At the optB86b-vdW level, the point defect V_Se⁰ (site 3 of 3) in ordered HfSnS₂.₅Se₁.₅ (Pm) (24-atom cell) (remark: doubtful: the moment doesn't fit the electron count, so bands are partly filled on this k-mesh) shows a net spin moment of the cell of 1.339 μB and a largest spin moment on one atom of 0.207 μB.
According to r2SCAN, a neutral Sr vacancy in Sr2LaTaO6 (P21/c) (40-atom cell) has a net spin moment of the cell of 0.000 μB.
At the vdW-DF-cx level, As substituting for S (site 6 of 6) in HfTiPtS6 (P3m1) (1 in 24) (remark: doubtful: the moment doesn't fit the electron count, so bands are partly filled on this k-mesh) shows a net spin moment of the cell of 0.683 μB and a largest spin moment on one atom of 0.178 μB.
At the PBEsol level, the point defect Au_Co in Rb₂AgCoCl₆ (Fm-3m) (1 in 4) (remark: doubtful) shows a net spin moment of the cell of 0.500 μB and a largest spin moment on one atom of 0.110 μB.
According to r2SCAN, the point defect Mn_Cu in chalcopyrite CuBS₂ (1 in 8) has a net spin moment of the cell of 4 μB and a largest spin moment on one atom of 3.552 μB.
According to PBEsol, Sr₃V₂AsO₇ (Cm) (far pair) (remark: doubtful: the moment doesn't fit the electron count, so bands are partly filled on this k-mesh) has a net spin moment of the cell of 1.5 μB and a largest spin moment on one atom of 0.365 μB.
At the r2SCAN level, Te substituting for Cl in CdBiS2Cl (C2/m) (1 in 6) shows a net spin moment of the cell of 1 μB and a largest spin moment on one atom of 0.561 μB.
At the optB88-vdW level, the point defect V_Br⁰ in H₄MnO₂Br₂ (C2/m) (36-atom cell) (remark: not the ground state) shows a net spin moment of the cell of 19 μB and a largest spin moment on one atom of 4.380 μB.
At the PBEsol+D3(BJ) level, the point defect C_N (4-fold site) in Li₄Ca₃Si₂N₆ (C2/m) (1 in 12) shows a net spin moment of the cell of 1 μB and a largest spin moment on one atom of 0.488 μB.
According to vdW-DF, the point defect V_Ta⁰ in Ba₂Ta₂O₇ (C2/m) (33-atom cell) has a net spin moment of the cell of 1 μB and a largest spin moment on one atom of 0.404 μB.
At the AM05 level, the point defect Te_Cl (site 2 of 2) in Cs₂ZrI₃Cl₃ (Fmm2) (16.7% Te) (remark: doubtful: it relaxed to a cell whose proportions differ from the given one's by over 8%) shows a net spin moment of the cell of 0.111 μB and a largest spin moment on one atom of 0.074 μB.
At the AM05 level, the point defect Ir_Cu in delafossite CuInO₂ (R-3m) (1 in 13) (remark: doubtful: the moment doesn't fit the electron count, so bands are partly filled on this k-mesh) shows a net spin moment of the cell of 2.249 μB and a largest spin moment on one atom of 1.498 μB.
At the WC level, the point defect Lu_Ta in wolframite-type ScTaO₄ (25% Lu) shows a net spin moment of the cell of 1.999 μB and a largest spin moment on one atom of 0.285 μB.
At the BEEF-vdW level, P substituting for S (site 2 of 2) in Zr3S2Se4 (P3m1) (25% P) (remark: doubtful) shows a net spin moment of the cell of 0.101 μB and a largest spin moment on one atom of 0.025 μB.
According to r2SCAN, the point defect Hᵢ⁰ in CaSb₂O₄ (C2/m) (28-atom cell) (remark: doubtful) has a net spin moment of the cell of 1 μB.
According to PBEsol+SOC, the point defect Ir_Sn in rock-salt SnSe (1 in 16) (remark: doubtful) has a net spin moment of the cell of 0.903 μB and a largest spin moment on one atom of 0.274 μB.
According to LDA, the point defect F_O (next to 2 Li and 1 Ta) in LiTaO₃ (Cmcm) (1 in 18) has a net spin moment of the cell of 0.998 μB and a largest spin moment on one atom of 0.289 μB.
According to r²SCAN+D3(BJ)-ATM, Ti substituting for Sc in KNa2ScBr6 (R3) (1 in 4) has a net spin moment of the cell of 1 μB and a largest spin moment on one atom of 0.928 μB.
At the r²SCAN+rVV10 level, the point defect N_S in MoSTe (Pnma) (1 in 8) (remark: doubtful: the moment doesn't fit the electron count, so bands are partly filled on this k-mesh) shows a net spin moment of the cell of 0.535 μB and a largest spin moment on one atom of 0.080 μB.
According to HSE06, the point defect Tl_In in Ba₂InReO₆ (Fm-3m) (1 in 4) has a net spin moment of the cell of 6 μB and a largest spin moment on one atom of 1.760 μB.
According to PBEsol, the point defect Ni_Zn (site 4 of 4) in Cd₃Zn₄O₇ (Cm) (1 in 8) (remark: doubtful: it relaxed to a cell whose proportions differ from the given one's by over 8%) has a net spin moment of the cell of 2.163 μB and a largest spin moment on one atom of 1.562 μB.
According to r²SCAN+rVV10, Al substituting for Zn in ZnBi2MnO6 (R3) (1 in 4) has a net spin moment of the cell of 13 μB and a largest spin moment on one atom of 3.386 μB.
At the HSE06 level, the point defect Ge_Al (site 6 of 8) in ordered AlAs₀.₁₂₅Sb₀.₈₇₅ (P3m1) (1 in 32) (remark: doubtful) shows a net spin moment of the cell of 0.000 μB and a largest spin moment on one atom of 0.000 μB.
According to r2SCAN, the point defect Ru_Cd in chalcopyrite CdSnAs₂ (I-42d) (1 in 8) (remark: doubtful) has a net spin moment of the cell of 0.001 μB and a largest spin moment on one atom of 0.000 μB.
According to HSE06, the point defect Ni_Cr⁰ in Ag₂NiCr₂Se₆ (C2/m) (33-atom cell) has a net spin moment of the cell of 1.508 μB and a largest spin moment on one atom of 3.112 μB.
At the r2SCAN level, the point defect In_Pt in Ca₇CuPt₂O₁₂ (C2) (1 in 4) shows a net spin moment of the cell of 1 μB and a largest spin moment on one atom of 0.618 μB.
According to r2SCAN, a neutral H interstitial in Ge2OF4 (Cc) (28-atom cell) has a net spin moment of the cell of 1 μB.
According to PBEsol, the point defect F_O in Fr₄OCl₂ (I4/mmm) (1 in 5) (remark: doubtful: the moment doesn't fit the electron count, so bands are partly filled on this k-mesh) has a net spin moment of the cell of 0.750 μB and a largest spin moment on one atom of 0.007 μB.
At the r2SCAN level, Cl substituting for O (site 2 of 4) in SrCaU2O8 (P2/m) (1 in 16) shows a net spin moment of the cell of 1 μB and a largest spin moment on one atom of 0.514 μB.
According to r2SCAN, the point defect N_O (4-fold site) in ordered Zr₀.₇₅Ti₀.₂₅O₂ (P-43m) (12.5% N) has a net spin moment of the cell of 1 μB and a largest spin moment on one atom of 0.524 μB.
At the r2SCAN level, Cu substituting for Fe in Ba3CaFe2O9 (P-3m1) (1 in 6) shows a net spin moment of the cell of 3 μB and a largest spin moment on one atom of 2.390 μB.
At the r²SCAN+D3(BJ) level, the point defect O_P (next to 3 Al and 1 In) in ordered In₀.₂₅Al₀.₇₅P₀.₅As₀.₅ (Cm) (1 in 8) shows a net spin moment of the cell of 1 μB and a largest spin moment on one atom of 0.168 μB.